First-principles data

r2SCAN+D4 run on In3N2P (space group Imm2), (100) surface, 7.4 Å film finished: ionisation energy = 5.29 eV
LDA run on HgZn4Te5 (space group Imm2), (100) surface, 8.7 Å film finished: ionisation energy = 5.34 eV
HSEsol run on trigonal AlAsSiS (space group P3m1), two-dimensional crystal, 3 ML (remark: doubtful) finished: ionisation energy = 6.26 eV
PBEsol run on monoclinic Ba3NF3 (space group P21/m), (010) slab, 4.0 Å thick film finished: ionisation energy = 2.34 eV
LDA run on monoclinic ScOI (space group C2/m), two-dimensional crystal, 2 ML finished: ionisation energy = 5.92 eV
HSE06 run on monoclinic PdN2O6 (space group P21/c), two-dimensional crystal, 1L finished: ionisation energy = 8.32 eV
PBEsol run on trigonal Al2MoWN4 (space group P3m1), (11-20) slab, 6.0 Å thick film finished: ionisation energy = 4.10 eV
PBEsol run on rhombohedral InCdPS (space group R3m), (11-20) slab, 4.1 Å thick film finished: ionisation energy = 5.69 eV
vdW-DF3-opt1 run on CdPb4Te5, (100)-oriented slab, ≈8-Å-thick layer, film plane {322} in the underlying cubic frame, outermost Te exchanged for S finished: ionisation energy = 4.75 eV
HSE06 run on Cd2HgSeTe2 (space group Cmc21), (010) surface, 3.9 Å film finished: ionisation energy = 5.79 eV
r2SCAN run on RbFeMo2O8 (space group P-3), (10-10) surface, 14.8 Å film (remark: not the ground state) finished: ionisation energy = 5.86 eV
HSE12 run on tetragonal AlTlPo2 (space group I4/mcm), (101) slab, 5.4 Å thick film finished: ionisation energy = 5.05 eV
HISS run on Hf2S3Te, sheet finished: ionisation energy = 5.69 eV
PBEsol+D3(BJ) run on orthorhombic Cd5Se2Te3 (space group Imm2), (100) slab, 4.5 Å thick film finished: ionisation energy = 5.62 eV
WC run on TeAsCl, V_Cl^0 in a sheet, 36 atoms per supercell (remark: doubtful) finished: ionisation energy = 5.31 eV
MS1 run on monoclinic GaZnCuSe3 (space group Cm), (010) slab, 7.9 Å thick film finished: ionisation energy = 5.18 eV
HISS run on tetragonal SnMgNa2Se4 (space group I-4), (100) slab, 6.9 Å thick film finished: ionisation energy = 6.67 eV
HISS run on rhombohedral ScRbTe2 (space group R-3m), (11-20) slab, 4.3 Å thick film finished: ionisation energy = 5.49 eV
PBEsol run on monoclinic Rb2HOBr (space group P21/m), (100) slab, 13.1 Å thick film finished: ionisation energy = 4.21 eV
r2SCAN run on tetragonal Zn2Hg3Te5 (space group I-4m2), (100) slab, 8.9 Å thick film finished: ionisation energy = 5.17 eV
r2SCAN run on Hg5S3Se2 (space group C2), (100) surface, 4.7 Å film finished: ionisation energy = 5.98 eV
r2SCAN run on monoclinic Pb3SSe2 (space group P21/m), (100) slab, 14.8 Å thick film finished: ionisation energy = 4.92 eV
N12 run on BaCuSb (space group P63/mmc), (11-20) surface, 9.1 Å film finished: ionisation energy = 2.97 eV
LDA run on trigonal Ca2SrO3 (space group P-3m1), (10-10) slab, 6.0 Å thick film finished: ionisation energy = 1.63 eV